Computed values

Within HSE06, BaLiP (space group P6_3/mmc) is found to have a calculated minimum direct band gap of 1.715 eV.
Within r2SCAN, As2LiNi2 (space group Fmmm) is found to have a cell volume per atom of 15 Å^3/atom.